{"compound": "bare hexagonal La2O3(0001)", "system": "ordered monolayer of the thiol C12H26S (R-SH → RS* + H*, R = dodecyl, H* on a surface anion)", "method": "optB88-vdW on rev-vdW-DF2 geometries", "remark": "this kind of calculation missed its lab check; at one density or more, includes a rearrangement of the surface", "surface coverage that minimizes the energy per molecule (out of 2.99, 3.74 and 4.99) [molecules/nm²]": 3.74}
{"compound": "4H-SiC(0001), with one OH on each top Si atom", "system": "ordered monolayer of the aminosilane C15H35NSi (O-H* + R-SiMe2(NMe2) → O-SiMe2R* + HNMe2, R = undecyl)", "method": "optB88-vdW on rev-vdW-DF2 geometries", "remark": "this kind of calculation missed its lab check; on the hexagonally stacked one of this polytype's two terraces; at one density or more, the reference surface relaxed to a lower form", "surface coverage that minimizes the energy per molecule (out of 2.04, 2.44 and 3.05) [molecules/nm²]": 2.04}
{"compound": "Mo(110) (clean surface)", "system": "ordered monolayer of the carboxylic acid C7H5F9O2 (R-COOH → RCOO* + ½ H2, R = 1H,1H,2H,2H-perfluorohexyl)", "method": "BEEF-vdW on rev-vdW-DF2 geometries", "remark": "this kind of calculation missed its lab check; at one density or more, a carboxylate has bent over, and binds through its carbon too", "surface coverage that minimizes the energy per molecule (out of 2.38, 2.86 and 3.58) [molecules/nm²]": 2.38}
{"compound": "uncoated ZrN(100) substrate", "system": "ordered monolayer of the amine C8H19N (R-NH2 → RNH2*, R = octyl)", "method": "BEEF-vdW on rev-vdW-DF2 geometries", "remark": "this kind of calculation missed its lab check", "surface coverage that minimizes the energy per molecule (out of 3.18, 3.82 and 4.77) [molecules/nm²]": 3.18}
{"compound": "uncoated RuAl(110) substrate", "system": "ordered monolayer of the carboxylic acid C12H22O2 (R-COOH → RCOO* + ½ H2, R = undec-10-enyl)", "method": "optB88-vdW on rev-vdW-DF2 geometries", "remark": "this kind of calculation missed its lab check; r2SCAN+rVV10's magnetism here may be an artefact", "surface coverage that minimizes the energy per molecule (out of 3.19, 3.99 and 5.32) [molecules/nm²]": 5.32}
{"compound": "W(110) (clean surface)", "system": "ordered monolayer of the phosphonic acid C11H26NO3P (R-PO(OH)2 → RPO3H* + ½ H2, R = 11-aminoundecyl)", "method": "rev-vdW-DF2", "remark": "this kind of calculation missed its lab check", "surface coverage that minimizes the energy per molecule (out of 3.54, 4.04 and 4.72) [molecules/nm²]": 4.72}
{"compound": "bare NiAl(110)", "system": "ordered monolayer of the phosphonic acid C2H7O3P (R-PO(OH)2 → RPO3H* + ½ H2, R = ethyl)", "method": "optB88-vdW on rev-vdW-DF2 geometries", "remark": "this kind of calculation missed its lab check", "molecular surface concentration (3.46 or 4.33, whichever has the lower energy per molecule) [molecules/nm²]": 4.33}
{"compound": "Al(111) (clean surface)", "system": "ordered monolayer of the carboxylic acid C13H26O2 (R-COOH → RCOO* + ½ H2, R = dodecyl)", "method": "optB88-vdW on rev-vdW-DF2 geometries", "remark": "this kind of calculation missed its lab check", "surface coverage that minimizes the energy per molecule (out of 3.63, 4.15 and 4.84) [molecules/nm²]": 4.15}